r2SCAN predicts that intermetallic Ca2In in Pnma has a shear modulus of 18 GPa and an elastic modulus (E) of 45 GPa. r2SCAN+rVV10 gives nickeline (NiAs) in P63/mmc a ρ of 7.95 g/cm³, a cohesive energy (E_coh) of 4.30 eV per atom and a density of states at the Fermi level of 0.456 per eV per atom. In experiments on it, the density is 7.8 g/cm³ (nickeline, printed as specific gravity). r2SCAN predicts that ReAl15C8 (rhenium aluminum carbide) in P3m1 has a ρ of 3.64 g/cm³, an energy above the convex hull of competing phases of 313 meV/atom, a cohesive energy (E_coh) of 5.02 eV per atom and a density of states at the Fermi level of 0.17 per eV per atom. r2SCAN+U gives a (100)-oriented surface of Na3CoO3 (sodium cobalt oxide) in P-1 a NH3 adsorption energy at a metal or metalloid cation site of -0.79 eV. r2SCAN gives a (111)-oriented surface of YMnB (yttrium manganese boride) in Cmcm a γ_surf of 0.95 J/m². r2SCAN gives intermetallic Li2CaPt3 in P6/mmm a bulk modulus B_0 of 105 GPa. the study of a defect (r2SCAN, against HSE06's band edges) predicts that a silver interstitial (Ag_i) in stannite Cu2HgS4Sn has a mid-gap defect formation energy in the most favourable chemical-potential limit of 1.18 eV and a formation energy of the interstitial with the Fermi level at midgap, referenced to the pure element of 1.18 eV. HSE06 gives AlTeI in Pnma a calculated E_g (direct) of 3.02 eV. HSE06 predicts that O4PdSb in P2_1/c has a calculated bandgap energy of 1.36 eV. PBEsol gives Pb in Fm-3m an average energy of a set of vacancies of 0.55 eV. HSE06+D3 predicts that InSb3Se6 in P2_1/m has an E_f of -0.36 eV per atom. r2SCAN predicts that the (120) intermetallic Ag5In2 surface in Cccm has a γ_surf of 0.80 J/m². GW (G0W0 from r2SCAN) predicts that La2O9Si3 in P6_3/m (start: r²SCAN) has a calculated bandgap energy of 7.78 eV. a hydrogen-like model (on r2SCAN's band mass) gives a magnesium-on-indium substitution (Mg_In) in ordered In0.75Ga0.25P in P-43m (remark: a hydrogen-like estimate) an acceptor level position above E_v of 0.05 eV and a depth ΔE of the deepest defect level from the closer of E_c and E_v of 0.05 eV. r2SCAN predicts that the (010) AlPSZn surface in Pca2_1 has an E_vac − E_VBM of 5.83 eV. HSEsol gives Cd23Mg8Se32Si in P-42m a net magnetic moment μ of 0.00 μ_B/atom. r2SCAN gives intermetallic Ba5Mg4Au4 in I4/m a shear modulus of 11 GPa and an elastic modulus (E) of 29 GPa. r2SCAN gives intermetallic Ca3Pt4Al7 in Immm an E_f of -0.95 eV per atom. HSEsol predicts that Pb3TiO5 (lead titanium oxide) in P2_1 has an E_f of -1.80 eV per atom. r2SCANh gives Tl4Au6Se5 (thallium gold selenide) in P-62c a calculated E_g (direct) of 1.78 eV, a calculated band-gap energy (incl. SOC) of 1.64 eV, a ρ of 9.41 g/cm³ and an energy above the convex hull of competing phases of 44 meV/atom. r2SCAN predicts that Y11OsF36 (yttrium osmium fluoride) in P1 has a bulk modulus B_0 of 133 GPa. r2SCAN predicts that the (302) ordered ZnGe0.5Si0.5N2 surface in P2_1 (remark: may be polar) has a γ_surf of 2.13 J/m². the study of doping limits (r2SCAN+rVV10, against HSE06's band edges) gives Ag2CdSnTe4 in I-4 a Fermi-level limit for hole doping, measured upward from the top of the valence band of 0.10 eV and an n-type Fermi-level pinning position below the conduction band edge of 0.216 eV. r2SCAN+rVV10 predicts that the (103) anti-ThCr2Si2-type BiCe2O2 surface has a workfunction of 3.60 eV. r2SCAN gives Hf2Ti3N4 (hafnium titanium nitride) in P-3m1 a ρ of 8.96 g/cm³, an energy above the convex hull of competing phases of 65 meV/atom, a cohesive energy (E_coh) of 6.84 eV per atom and a density of states at the Fermi level of 0.37 per eV per atom. HSE06 predicts that orthorhombic SrPbO3 in Pnma has an electron complexity factor (HSE06) of 1, a m_e* (HSE06, lightest direction) of 0.38 mₑ, a HSE06 electron effective mass along the heaviest direction of 0.55 mₑ, a minimum vertical separation between the two lowest conduction bands near the CBM (HSE06) of 2.46 eV, an assured electron Fermi-surface complexity factor N_v*K* at the HSE06 level of 1 and an assured electron DOS mass m_de calculated with the HSE06 hybrid functional of 0.45 mₑ. r2SCAN+rVV10 gives a (010)-oriented surface of Ba3PbTe4 (barium lead telluride) in Pmmm a γ_surf of 0.35 J/m². r2SCAN gives intermetallic NbVW2 in Immm an E_f of -0.04 eV per atom. G0W0 from r2SCAN gives S2SeZn3 in Cc a bandgap calculated with G0W0 of 3.37 eV. r2SCAN+rVV10 predicts that Hg2STe2Zn in Cmc2_1 has a net magnetic moment μ of 0.00 μ_B/atom. r2SCAN+rVV10 predicts that C4S2F12 in P21/c has a shear modulus of 9 GPa and an elastic modulus (E) of 22 GPa. r2SCAN predicts that intermetallic Sc36Co13In5 in C2/m has a shear modulus of 40 GPa and an elastic modulus (E) of 101 GPa.